First-principles data

freestanding Hf₀.₅Zr₀.₅O₂ membrane with (111) faces and 6 cation layers, derived from the monoclinic P21/c polymorph, Hf–Zr plane-alternated film, bare, 1 Sr_Hf and 1 V_O per cell of area 49 Å², dopants in the middle layers; one-shot HSE06 on r2SCAN+rVV10 orbitals and geometries (remark: not checked against measurements); E_sol (from rock-salt SrO, releasing m-HfO₂) 1.398 eV per Sr